r2SCAN gives monoclinic Ba₂WPN₅ (Pm, monoclinic) an atomic volume of 19.0 Å³/atom.
r2SCAN gives tetragonal ordered K₀.₅Li₀.₅Ge (I4̄2d, tetragonal) an atomic volume of 28.1 Å³/atom.
r2SCAN gives cubic Cd₃OsO₆ (Ia3̄, cubic) an atomic volume of 13.2 Å³/atom.
r2SCAN+rVV10 gives monoclinic BiNbO₃(O₂) (P2₁/c, monoclinic) an atomic volume of 13.0 Å³/atom.
r2SCAN gives tetragonal CuMgO₂ (I4₁/amd, tetragonal) an atomic volume of 9.7 Å³/atom.
r2SCAN predicts that cubic NiPd₃Cu₄ (Im3̄m, cubic) has an atomic volume of 12.8 Å³/atom.
r2SCAN predicts that monoclinic LaMgNiN₃ (P2₁/m, monoclinic) has an atomic volume of 17.5 Å³/atom.
r2SCAN+rVV10 predicts that tetragonal Y₂PtP₂S (P4/nmm, tetragonal) has an atomic volume of 19.9 Å³/atom.